Calculated properties

formula & symmetry & theory & remark & result \\
\hline
IrCuGa2 & Fm-3m & r2SCAN meta-GGA & - & calculated energy gap 0.0 eV \\
Li2VF6 & C2/m & r2SCAN+rVV10 & the magnetic order is undecided & total magnetic moment per atom 0.1 μ_B/atom \\